DFT results

* monoclinic ZrO2 in P21/c, Ga on Zr's site next to N on O's site, charge +1, spin 1/2, on the O site with 3 Zr at a mean 2.09 Å, about C1 symmetry, nucleus: Zr with 7 O at 2.01 to 2.38 Å and 1 N at 2.95 Å, 2.95 Å from the atom with the most spin: HSE06 (remark: this charge is never the stable one; the isotropic part lacks core polarization) ⁹¹Zr anisotropic hyperfine coupling constant b (A∥ = a + 2b) -1.70 MHz
* hydroxylated monoclinic HfO2(-111), with 2.3 terminal OH, 2.3 bridging OH and 2.3 H2O per nm², N atom (in C4H13N2Si; bonded to 2 C and Si) of the adsorbed product of the step O-H* + SiH(NMe2)3 → O-SiH(NMe2)2* + HNMe2, coverage 0.76 per nm²: r2SCAN on r2SCAN+rVV10 geometries (remark: the product may have lower forms) Q_Bader of N (ground state) -1.56 e, Bader charge of N with the core hole (hole charge included) -1.33 e, increase in the adsorbate's Bader electron population with the core hole (an overestimate of the charge transfer) 0.13
* V_O in a-In-Ga-Zn-O (In:Ga:Zn = 2:1:2), 161-atom sample no. 6: HSE06 (relaxed in HSE06) + transition-state theory with r2SCAN prefactors (remark: a learned potential made the glass; not checked against measurements; corrected for the glass's own relaxation) log10 of the defect diffusion coefficient in cm²/s for charge state +2 at 300 °C -16.5
* 4H-carborundum, vacancy–C complex (V_Si–C_Si), on the hexagonal site of Si and the hexagonal site of Si, net spin 1 μB at charge +1 and 0 μB at charge 0: r²SCAN (remark: the same atoms are lower as another defect; may be a broken-symmetry spin state; the spin is unsure; from an extrapolated curve; such values missed their lab check) ΔE_rel at q = +1, initial geometry q = 0 0.25 eV, mean number of phonons emitted (Huang–Rhys factor) on relaxing in charge state +1 from the charge 0 geometry 5.2
* wurtzite AlN in P63mc, interstitial O, net spin 1 μB at charge +1 and 0 μB at charge 0: DD-r2SCAN (remark: the same atoms are lower as another defect; such barriers missed their lab check, and real ones can be far lower) classical h⁺ capture barrier (CCD curve crossing, q_initial = 0) 0.00 eV, E_b (Marcus), hole capture, q = 0 0.00 eV
* galena (lead monosulfide), Ta incorporated on the Pb sublattice (Ta_Pb), with the pure elements as reservoirs: HSE06 (remark: a hybrid suits this metal reservoir poorly; not checked against measurements) energy of defect formation with the Fermi level at the gap centre -1.08 eV, preferred defect charge q with the electron chemical potential at mid-gap 3 e, defect formation energy at the valence band maximum (q = +3) -2.28 eV
* bare (10-10) facet of hexagonal wurtzite ZnO, C atom (in C4H13N2Si; bonded to 3 H and N; one of 4 alike) of the adsorbed product of the step SiH(NMe2)3 → SiH(NMe2)2* + NMe2*, coverage 0.75 per nm²: r2SCAN ΔSCF on r2SCAN+rVV10 geometries (remark: not checked against measurements; the product may have lower forms) ΔBE(C 1s) vs. C bonded to 3 H and N in SiH(NMe2)3(g) 0.67 eV, initial-state shift ΔE_init(C 1s) relative to C bonded to 3 H and N in a free SiH(NMe2)3 molecule 1.50 eV, relaxation contribution to the C 1s BE shift relative to C bonded to 3 H and N in the free SiH(NMe2)3 molecule -0.83 eV
* amorphous SiO2 slab bearing 4.1 OH per square nanometer of surface, band of the O-H stretch of weakly hydrogen-bonded OH bonded to Si (one mode per cell) at the reacting site before the step O-H* + O-MoCl4* → (O)2MoCl3* + HCl (earlier: MoCl5 binds at O-H and loses Cl as HCl), 1.5 nm² cell: r2SCAN+rVV10 (remark: one small patch, and a learned potential made the glass) d_avg of the bonds involved in the stretching mode 0.964 angstrom, k_∥ (Cartesian, interatomic, along the bond) 47.9 eV/Å², d(H···Cl) 2.46 angstrom
* HfZrO4 in P-1, interstitial Co, an ordered alloy: r2SCAN with HSE06 band edges (remark: a lower state may be missing; less sure for a partly filled d or f shell; a charge may not be stable; an unsure finite-size correction; the carriers may be the host's own; the host's gap may be too narrow) trap level E_t − E_v (+3/+4) 0.23 eV, trap depth E_c − E_t (+3/+4) 5.14 eV
* amorphous indium zinc oxide with an atomic In:Zn ratio of 1:2, Zn atom (neighbours O at 1.89, 2.01, 2.02 and 2.03 Å; nearest metal Zn at 2.72 Å; 2.65 Å from the defect) at an O vacancy (charge +2; the missing O was bonded to 1 In and 3 Zn; nearest metals Zn at 1.9 Å, Zn at 2.3 Å, In at 2.3 Å, Zn at 2.6 Å and Zn at 2.9 Å): r²SCAN (remark: such values missed their lab check; a learned potential made the glass) C_Q (e²qQ/h) of ⁶⁷Zn 32.0 MHz, asymmetry parameter η of the electric field gradient tensor 0.45
* cyclo[CH2CH2CHCHCH]* on Ir(100): RPBE//rev-vdW-DF2 (remark: the same calculation in rev-vdW-DF2 missed its lab check) E_f (vs. CH4(g), H2(g)) 5.09 eV
* Si–N scission reaction between F⁻ and a water-solvated silicon nitride cluster (Si(OH)3-NHSiH3), 6 further explicit waters, etchant at 1 mol/L, associative path: ωB97M-V/SMD//B3LYP-D4 (remark: this method missed its lab check; ωB97M-V's Si-N barriers are far below those from measured etch rates) Gibbs energy of activation at 25 °C taken as the largest increase from the reactants or any preceding minimum 47.8 kJ mol⁻¹, log10 of the per-bond transition state theory rate in s⁻¹ at 25 °C in 1 M etchant 4.4, Eyring log(k_2/M⁻¹ s⁻¹) per bond at 25 °C and infinite dilution 4.4